Computed values

clean p(2×2)-reconstructed Ge(100) surface with asymmetric (buckled) dimers after uptake of 12.5 F atoms/nm², 1.28 nm² cell by r2SCAN+rVV10 (remark: a rebuilt layer, which a real surface needn't reach; from a provisional projection) → initial-state average ICOHP of the back bonds to Ge left unbroken, for surface Ge that gains 3 added F neighbors -4.96 eV, average back-bond ICOHP to Ge after surface modification (unbroken bonds, surface Ge with 3 added F) -5.62 eV
O-covered Ru(0001) at a coverage of 7.9 O atoms/nm², starting from the clean surface, 0.76 nm² cell by r2SCAN+rVV10 → initial mean Bader charge of surface Ru later bonded to 1 added O -0.06 e, Q_Bader (mean, after modification) of surface Ru bonded to 1 added O 0.28 e, ⟨d(Ru–Ru)⟩ of the intact back bonds before modification for surface Ru bonded to 1 of the added O atoms 2.656 Å, mean bond distance from surface Ru carrying 1 added O to its back-bonded Ru neighbours, intact bonds, after modification 2.666 Å
adsorbate-free Mo (110) facet, surface Mo atom (bonded to 10 Mo, and to O and Mo of the adsorbate; level with the adsorbate-free surface's top heavy atom; one of 3 alike) beside the adsorbed product of the step MoO2Cl* → MoO2* + Cl* (earlier: MoO2Cl2 dissociates at its bond to Cl), coverage 0.89 per nm² by r2SCAN ΔSCF on r2SCAN+rVV10 geometries (remark: its lab check passed, but had no case like this; the product may have lower forms) → E_B(Mo 3d5/2) (E_F = 0, calibrated to one experimental line) 227.85 eV, ΔBE(Mo 3d5/2) vs. the substrate peak -0.05 eV, initial-state contribution to the Mo 3d5/2 core-level shift relative to the substrate peak -0.05 eV, screening component of the substrate-referenced molybdenum 3d5/2 binding-energy shift 0.00 eV
H-covered W(110) at a coverage of 7.1 H atoms/nm², starting from the clean surface, reaction H(g) → H(surface), 0.85 nm² cell by r2SCAN+rVV10 (remark: this method missed its lab check) → average reaction energy from zero to this coverage -3.19 eV
N2H4* dissociation to 2 NH2* on Ir(111) by rev-vdW-DF2 (remark: this method missed its lab check) → reaction barrier measured from the adsorbed reactant 0.23 eV, transition-state level on the energy profile, with the gas-phase reactant as zero -1.50 eV
GeO2/Ge(001) (model 2), Ge atom (bonded to 4 O at 1.72 to 1.77 Å; 5.0 Å into the amorphous GeO2 from the interface) in a stack by PBEsol ΔSCF on HSE06 geometries (remark: atoms' shifts narrowly missed their lab check; one small model of the interface; includes this model's interface dipole) → germanium 2p binding energy minus its average over the interior of the Ge layer 2.05 eV, initial-state Ge 2p core-level shift with respect to the average line position in the Ge interior 0.11 eV, final-state (relaxation) component of the Ge 2p chemical shift referenced to the mean peak position inside the germanium 1.94 eV
4H-SiC (P63mc), Cl on C's site next to a vacancy of Si, 4H polytype, charge +2, spin 3/2, on the hexagonal site of Si and the quasi-cubic site of C, about Cs symmetry by r2SCAN on HSE06 geometries (remark: a state with opposed spins is lower; the ground state is unsure) → total net spin on carbon atoms 2.81 electrons, total net spin on chlorine atoms 0.06 electrons, total net spin on silicon atoms 0.13 electrons
Ni(CO)4(ads) on (Ni,Si)-terminated NiSi(111) (Si precoverage = 2.6 atoms/nm²), 1.16 nm² cell by rev-vdW-DF2 → nickel–carbon bond length in the adsorbate 1.81 Å, carbon–oxygen bond length in the adsorbate 1.15 Å
the third transition state in the aqueous cleavage of the Sn-O bond of Sn(OH)3-OSi(OH)3 (a cluster model of a silicate of Sn) by HCl, 3 further explicit waters, etchant at 1 mol/L, its parts already together, a path on which the metal first binds the new group; at this point: Sn-O breaks by ωB97M-V/SMD//B3LYP-D4 → Wiberg bond order between the central Sn and the leaving O 0.05, charge of the central Sn in Knizia's intrinsic atomic orbital scheme 1.84 e, charge of the departing O atom in the intrinsic atomic orbital basis -0.90 e
slab model of the orthorhombic Pca21 ZrO2 (011) surface (free-standing, 8 cation layers), polar axis c, with 1 × (O replaced by N on the positive face and O replaced by F on the negative face) per 38 Å² cell by r2SCAN on r2SCAN+rVV10 geometries (remark: not checked against measurements) → surface energy (mean of both faces, relative to the crystal and free HF and NH3 and H2O at 0 K) 1.71 J/m², energy relative to the bulk monoclinic (P21/c) phase and free HF and NH3 and H2O at 0 K 554.8 meV per cation, bulk energy difference ΔE, parent phase minus monoclinic (P21/c) phase 50.0 meV per cation, vacuum level offset ΔE_vac (positive polar face minus negative polar face) -0.04 eV
bixbyite In2O3 (Ia-3), interstitial Fe, charge +3, 5 unpaired electrons, no free-carrier scattering, 1e20 defects/cm³ by PBEsol (partly with r2SCAN force constants) + T-matrix and Boltzmann transport (remark: the same calculation in r2SCAN missed its lab check on dopants that give free carriers; the defect's scattering is probably a little low; leaves out scattering by the defect's spin or reorientation; rough, as an atom is too loosely held to be harmonic) → lattice thermal conductivity suppression (1 − κ_L/κ_L,0) at 300 K 54 %, added lattice thermal resistivity Δ(1/κ_L) at 300 K 92 m K/kW
Al-atom interstitial in amorphous SiCN:H film material with hydrogen concentration of 39 at.%, charge +3, mean over cells' lowest sites by r²SCAN (remark: this method missed its lab check; the glass is a bond-switching model) → d_min(Al–X), X = any neighbouring atom 1.75 Å